DFT results

With r²SCAN+rVV10 on rescaled r²SCAN geometries, we obtain for fluorine trapped by the carbon vacancy in NbC in No. 225 (F with 6 Nb and 12 C neighbors, incl. vacancy formation, μ_F from HF with H2 released, μ_C from pure C) (remark: not checked against measurements; the defect's cell may have distorted, which slightly raises its energy) a solution energy (without zero-point energy) of 0.15 eV and a solution energy (with zero-point energy from r2SCAN) of 0.07 eV.

With r²SCAN+rVV10 on rescaled r²SCAN geometries, we obtain for interstitial He (He_i) in ZrN in No. 225 (He(g) → He at the minimum-energy site, neighbors: 4 N, 4 Zr) (remark: not checked against measurements) a solution energy (without zero-point energy) of 3.97 eV and a solution energy (with zero-point energy from r2SCAN) of 4.11 eV.

With r²SCAN+rVV10 on rescaled r²SCAN geometries, we obtain for interstitial Ar (Ar_i) in RhSi in No. 62 (energetically most favorable site, chemical potential taken from gaseous Ar) (remark: not checked against measurements; the small cell strains the interstitial, raising its energy) a solution energy (without zero-point energy) of 9.15 eV and a solution energy (with zero-point energy from r2SCAN) of 9.20 eV.

With r²SCAN, we obtain for an added Rh atom in a-Ta36Si14N50 (relaxation started from the biggest holes in the network, averaged over sites) (remark: not checked against measurements; a learned potential made the glass; the glass settled further at some sites; an estimate, as the glass settled further at some sites) a solution energy (against bulk Rh) of -0.03 eV.

With r²SCAN+rVV10 on rescaled r²SCAN geometries, we obtain for helium trapped by the tungsten vacancy in WSi2 in No. 139 (10 Si and 4 W around He, counting the energy to form the vacancy, He dissolved from its own gas, removed W placed in a pure W reservoir) (remark: not checked against measurements; vacancy energies converge slowly with the cell's size in this crystal) a solution energy (without zero-point energy) of 4.63 eV and a solution energy (with zero-point energy from r2SCAN) of 4.74 eV.

Calculations on interstitial Mg in TiSi in Pnma with RPBE on r²SCAN geometries (remark: not checked against measurements; it pushes an atom of Si off its site) yield a solution energy (against bulk Mg) of 5.29 eV.

With r²SCAN, we obtain for Ta incorporated on the Mo sublattice (Ta_Mo) in Mo3Si in No. 223 (remark: not checked against measurements) a solution energy (against bulk Ta and bulk Mo) of -0.26 eV.

With PBEsol on rescaled r²SCAN geometries, we obtain for phosphorus trapped by the tantalum vacancy in TaC in No. 225 (P neighboring 3 C, incl. Ta vacancy formation, μ_P from PH3 with H2 as product, μ_Ta from pure Ta) (remark: not checked against measurements) a solution energy (without zero-point energy) of 4.34 eV and a solution energy (with zero-point energy from r2SCAN) of 4.16 eV.